DFT results

Q: What does HSEsol give for a 2D slab of Hf₃Pt₂Se₁₀ (hafnium platinum selenide) [C2/m] (1 layer)?
A: The calculated Eg is 1.4 eV.

Task: estimate the hybrid DFT (HSE06) result for the (100) Ge₃Ni₂O₈ surface [C2/m] (14.1 Å film).
Answer: calculated Eg 4.0 eV

Task: estimate the r²SCAN+rVV10 result for intermetallic YRhZn [P6̄2m].
Answer: calculated Eg 0.0 eV

Q: What does r²SCANh give for K2TiBrCl5 [I4mm]?
A: The calculated Eg is 2.9 eV.

Q: What does LAK give for CsKPdH₆ (cesium potassium palladium hydride) [F4̄3m]?
A: The calculated Eg is 3.6 eV.

Task: estimate the evGW@r²SCAN result for S₂Sb₆Se₆Te [Cm].
Answer: calculated Eg 0.6 eV

Q: What does DFT (r2SCAN) give for intermetallic ZrMnCu₄ [F4̄3m]?
A: The calculated Eg is 0.0 eV.

Q: What does hybrid DFT (HSE06) give for the (101) surface plane of SnTe₃ (tin telluride) [P4/nmm] (8.3 Å film)?
A: The calculated Eg is 0.0 eV.

Q: What does HSE12 give for TaPdZn2 [P4/mmm]?
A: The calculated Eg is 0.0 eV.

Q: What does hybrid DFT (HSE06) give for CGe₅Sn₂ [P1]?
A: The calculated Eg is 0.0 eV.

Q: What does DFT (r2SCAN) give for Nb₂Rh₂InSb (niobium rhodium indium antimonide) [I4̄2d]?
A: The calculated Eg is 0.5 eV.

Q: What does DFT (r2SCAN) give for Ba3Sr3S2Te2Se2 [P2/m]?
A: The calculated Eg is 2.1 eV.